{"formula": "Al-substituting Ti at the [001] symmetric tilt Σ5 (310) grain boundary in CsCl-type RuAl", "case": "0.84 nm² per solute atom", "xc": "RPBE", "remark": "not checked against measurements", "energy of the solute at its most stable segregation site minus that on a substitutional site in bulk RuAl [eV]": 0.10}
{"formula": "Cl substituting for Al at the coincidence interface of RuAl(110) with Ti-terminated TiN(111)", "case": "substituting at the Al site of greatest compression, areal density one solute per 1.64 nm², 13:21 cell matching, rotation angle 11.3°, TiN in-plane strains of 1.7% and -1.2%", "xc": "r2SCAN", "remark": "not checked against measurements; an idealized interface, with no sites tried inside the TiN", "ΔE_seg from a substitutional site in bulk RuAl (negative = attractive) [eV]": -0.26}